Pt/Ru(0001) surface (T = 250 °C, p = 10000 Pa); RPBE (remark: counted from water less hydrogen); energy of adsorbed oxygen: 2.26 eV
Cu(111) with a lattice strain of −1% (165 °C, 10000 Pa); RPBE (remark: counted from water less hydrogen); energy of adsorbed oxygen: 1.10 eV
Os(0001) at 160 °C and 10000 Pa; PBE (remark: counted from water less hydrogen); energy of adsorbed oxygen: -0.06 eV
+0.5%-strained Pt/Rh(111) surface at 10000 Pa and 250 °C; RPBE (remark: counted from water less hydrogen); energy of adsorbed oxygen: 1.98 eV